Calculated properties

SiO₂(101) (α-cristobalite, 4.9 single silanols/nm²), reaction O-H* + Si(OMe)4 → O-Si(OMe)3* + MeOH (first ligand exchange), 1.63 nm² cell by r2SCAN+rVV10 (remark: not checked against measurements) => reactant E_ad (negative for exothermic adsorption) -1.12 eV, reaction energy with reactants and products at infinite separation -0.70 eV, energy of the separated products relative to the separated reactants for the best site identified -0.87 eV, ΔE (separated reactants → adsorbed products, before desorption) -0.96 eV, volatile by-product desorption energy 0.26 eV
β-Si₃N₄(0001) (NH₂: 6.0 nm⁻², NH: 6.0 nm⁻²), etch step (*N)2(*NH)Si(CH3) + HF(g) → (*N)2(*NH)SiF + CH4(g) (HF replacing CH3), 1.50 nm² cell by HSE06-D3(BJ)//r2SCAN+rVV10 (remark: not checked against measurements) => initial-state adsorption energy E_ad (negative for binding) -0.72 eV, ΔE_rxn with reactants and products at infinite separation -1.67 eV, energy of the adsorbed products relative to the separated reactants -1.83 eV, desorption energy E_des of the volatile product 0.16 eV
Ge(111), with one H on each top Ge atom, etch step (*Ge)SiBr3 + Br(g) → *Ge• + SiBr4(g) (Br• breaking the last Si-Ge back bond, from the Si side), 1.25 nm² cell by rev-vdW-DF2//r2SCAN+rVV10 (remark: not checked against measurements; the gas has taken charge in one state, which semilocal DFT tends to put too low; without the halogen atom's spin-orbit coupling) => binding energy of the reactant on the surface before reaction (negative if bound) -0.47 eV